compound & symmetry & case & method & remark & result \\
\hline
antipolar orthorhombic Pbca Hf$_{0.5}$Zr$_{0.5}$O$_{2}$ with a gallium cation fraction of 12.5% and a compensating oxygen-vacancy concentration of 3.12% of O sites & - & +2% biaxial strain relative to the polar phase's (001) plane, lowest-energy orientation for this phase, one Hf$_{14}$Zr$_{14}$Ga$_{4}$O$_{62}$ SQS cell & r²SCAN+rVV10 & - & unit-cell volume per cation site 33.56 Å³; (σ$_{xx}$ + σ$_{yy}$)/2 with z along the plane normal, tensile positive 8.2 GPa \\
gaseous MoCl5(NiPr2) & - & name: pentachloro(diisopropylamido)molybdenum & ωB97M-V without VV10//ωB97X-D3(BJ) & spin-contaminated & μ 6.30 D \\
amorphous oxide with a metal composition of In:Ga:Zn = 2:3:1 & - & O atom (neighbours Ga at 1.89 Å (which has 5 O), Zn at 2.12 Å (5 O), In at 2.24 Å (6 O), In at 2.33 Å (6 O)), defect-free, melt-quenched sample 3 & r2SCAN meta-GGA & not checked against measurements; a learned potential made the glass & O 1s binding energy shift in the initial-state approximation, relative to the O mean in the pristine film -0.55 eV \\
antipolar orthorhombic Pbca ZrO$_{2}$ with a gadolinium cation fraction of 12.5% and a compensating oxygen-vacancy concentration of 3.12% of O sites & - & 0% biaxial strain relative to the polar phase's (111) plane, lowest-energy orientation for this phase, one Zr$_{28}$Gd$_{4}$O$_{62}$ SQS cell & r²SCAN+rVV10 & - & average Bader charge of Gd 2.21 e; average Bader charge of Zr 2.68 e; average Bader charge of O -1.35 e \\
ZrSiO4 & I41/amd & F on O's site next to a vacancy of O, charge 0, spin 1/2, about Cs symmetry, nucleus: O with 1 Si at 1.63 Å and 2 Zr at 2.14 to 2.29 Å, 5.11 Å from the atom with the most spin & r²SCAN on HSE06 geometries & this charge is never the stable one & quadrupolar coupling constant χ of oxygen-17 -2.68 MHz; atomic spin population (Voronoi partitioning) 0.007 electrons \\
cubic diamond (C) & - & substitutional Hg (HgC), charge -1, spin 1/2, about C3v symmetry, nucleus: C with 4 C at 1.52 to 1.55 Å, 5.39 Å from the atom with the most spin, mean of 3 alike & r²SCAN on HSE06 geometries & in a test radical the isotropic part was over 25% off the all-electron value & isotropic ¹³C hyperfine coupling constant 14.2 MHz; axial component b of the carbon-13 hyperfine tensor (A∥ = a + 2b) 1.59 MHz \\
individual Zr atom on the (100) surface of Cu & - & - & RPBE & the same calculation in r2SCAN+rVV10 missed its lab check on barriers & activation energy for adatom hopping along the easiest direction 0.436 eV; energy barrier for the exchange mechanism with a surface atom 0.494 eV \\
HfZrO$_{4}$ & Pc & Hf-site Mg adjacent to an O vacancy (MgHf–VO), O site, CN = 2 Hf + 2 Zr, ⟨d⟩ = 2.19 Å, M = 1 μB (q = -1) and 0 μB (q = -2), metastable geometry for q = -1 & DD-r²SCAN & the host also self-traps holes; such values missed their lab check & free-to-bound emission linewidth at 0 K (hole capture in charge state -2) 0.50 eV \\
reaction Ru(dmbd)(CO)$_{3}$* → Ru(CH$_{3}$C(CH$_{2}$)C(CH$_{2}$)CH$_{2}$)(CO)$_{3}$* + H* on Ru(10-15) precovered with 5.9 NH per nm² & - & 1.69 nm² cell, dmbd: 2,3-dimethylbutadiene & RPBE//rev-vdW-DF2 & the barrier may be far too high, as the path may not begin at the reactant's lowest pose; the layer rearranges into a higher form than its reference, and a lower one may exist; the search may have missed a lower arrangement of the layer; further bonds break past the saddle & TS energy vs. gas-phase reactant 0.25 eV \\
dissociation of surface-bound SiCl$_{3}$OCH(CH$_{2}$N(CH$_{3}$)$_{2}$)(CH$_{3}$) into surface-bound SiCl$_{2}$OCH(CH$_{2}$N(CH$_{3}$)$_{2}$)(CH$_{3}$) and Cl on Ni/Si-terminated NiSi(010) (axes b < a < c) & - & - & optB88-vdW//rev-vdW-DF2 & not checked against measurements; the surface itself rearranges & reaction energy relative to isolated adsorbed species, without coadsorbate interactions -1.27 eV \\
TaN & P-62m & Sn in an interstitial position (Sn$_\text{i}$) & optB86b-vdW on r²SCAN geometries & not checked against measurements; may not be converged with the cell's size; it pushes an atom of N off its site & heat of solution of Sn from bulk tin 11.09 eV \\
fluorinated β-Ga$_{2}$O$_{3}$(010) with 11.6 F/nm² & - & reaction Ga* + 3 F* + 3 Htfac(g) → Ga vacancy + Ga(tfac)3(g) + 3 HF(g) (tfac = trifluoroacetylacetonate) at a top Ga atom (originally bonded to 3 F and 2 O), in-plane supercell area: 1.37 nm2 & ωB97M-V//r²SCAN+rVV10 & r2SCAN+rVV10 missed its lab check on which materials etch; the surface is metastable, as it has a lower form & energy of the overall reaction per atom removed 3.38 eV \\